AgCuInGaTe₄ (I4̄)
functional: r2SCAN
bulk modulus B_0: 48 GPa

TiW31 (Fm-3m), (111) surface
functional: r2SCAN
surface energy: 3.80 J/m^2

ordered Sr₀.₈Ca₀.₂O (R3̄m)
functional: an estimate of Ce³⁺'s light (r2SCAN+U ΔSCF and a learned potential's force constants)
estimated Stokes shift for trivalent cerium: 0.48 eV
estimated FWHM of each of the two Ce³⁺ emission bands at 300 K: 288 meV

CaIn2O4 (Fd-3m)
functional: HSE06 with spin-orbit coupling where it matters, over all directions
CBM effective mass: 0.33 m0

Hf3TiC4 (P4/mmm)
functional: r2SCAN
V/N: 12.0 Å³/atom

SnS₂ (Fd3̄m)
functional: HSE06
calculated minimum vertical gap between the valence and conduction bands: 2.16 eV
calculated band gap including spin-orbit coupling: 2.01 eV
experiment: SnS2 (CdI2 type (C6), P-3m1): smallest direct gap = 2.88 eV (direct transition, optical absorption); SnS2 (phase not stated): band gap = 2.18 eV (bulk)

Zn₃Al₂S₆ (C2)
functional: HSE06
calculated electronic band gap: 3.90 eV

MgIn₂SnAs₄ (I4̄2m), N interstitial defect (Nᵢ)
functional: r2SCAN+rVV10, against HSE06's band edges
acceptor energy level E_A measured from the top of the valence band: 0.70 eV
depth of the deepest CTL from the closest band edge: 0.22 eV

Na₃LuF₆ (R3)
functional: r2SCAN
magnetic moment per atom: 0.00 μ_B/atom

Hf₄Ni₁₅Al (P4/mmm)
functional: r2SCAN+rVV10
V/N: 12.1 Å³/atom

quartz-type AlAsO₄
functional: r2SCAN0
calculated electronic band gap: 7.68 eV

Li₄Bi₂O₅ (P1̄)
functional: r2SCAN
calculated minimum vertical gap between the valence and conduction bands: 2.99 eV